Calculated properties

r²SCAN+rVV10 predicts that TlSb2O6 (space group P-31m) has a formation energy per atom of -1.40 eV per atom.